{"formula": "Ca₃Ga₂As₄ (calcium gallium arsenide)", "sg": "C2/c", "xc": "HSE06", "computed band gap [eV]": 1.21}